{"compound": "tetragonal BiLaO₂Te", "space_group": "I4mm", "system": "(100) surface plane, t_film = 6.1 Å", "method": "r2SCAN+D4", "surface energy [J m⁻²]": 1.07}
{"compound": "monoclinic Pb₃Se₂Sn₂Te₃", "space_group": "C2/m", "system": "(100) surface plane, t_film = 12.7 Å", "method": "SevenNet-0 (machine-learned potential)", "surface energy [J m⁻²]": 0.22}
{"compound": "orthorhombic Al₄GaPSb₄", "space_group": "Imm2", "system": "(100) surface plane, t_film = 6.4 Å", "method": "DFT-HSE06", "surface energy [J m⁻²]": 0.66}
{"compound": "hexagonal CaGeZn", "space_group": "P-62m", "system": "(10-10) surface plane, t_film = 17.9 Å", "method": "DFT (LDA)", "remark": "doubtful: it includes the strain energy of another functional's geometry", "surface energy [J m⁻²]": 1.19}
{"compound": "Zr3NO", "space_group": "R-3", "system": "(0001) surface, 15.6 Å film", "method": "DFT-HSE06", "remark": "doubtful: it includes the strain energy of another functional's geometry", "surface energy [J m⁻²]": 1.75}
{"compound": "rhombohedral BaF₆V", "space_group": "R-3m", "system": "(11-20) surface plane, t_film = 11.1 Å", "method": "DFT-HSE06", "surface energy [J m⁻²]": 0.16}
{"compound": "orthorhombic Ca₃Zn₄", "space_group": "Immm", "system": "(010) surface plane, t_film = 11.1 Å", "method": "DFT-PBEsol", "surface energy [J m⁻²]": 0.88}
{"compound": "tetragonal Co₅Ga₂Mn", "space_group": "I4/mmm", "system": "(100) surface plane, t_film = 10.0 Å", "method": "DFT-HSE06", "remark": "doubtful: it includes the strain energy of another functional's geometry", "surface energy [J m⁻²]": 1.47}